With r²SCAN, we obtain for orthorhombic HfGe (Cmcm, #63) an electron-phonon coupling constant λ of 0.330 and an electron mean free path (EMFP) at 300 K of 8.387 nm.
Calculations on cubic IrPtCuGa (F-43m, #216) with r²SCAN yield an electron-phonon coupling constant λ of 0.143 and an electron mean free path (EMFP) at 300 K of 27.37 nm.
With GGA-PBEsol, we obtain for cubic MgAuAgIn (F-43m, #216) (lattice parameters set to MgIrAgIn values) an electron-phonon coupling constant λ of 0.330 and an electron mean free path (EMFP) at 300 K of 22.68 nm.
With GGA-PBEsol, we obtain for monoclinic Au4Al (C2/m, #12) (lattice parameters set to Zn4Al values) an electron-phonon coupling constant λ of 0.309 and an electron mean free path (EMFP) at 300 K of 17.19 nm.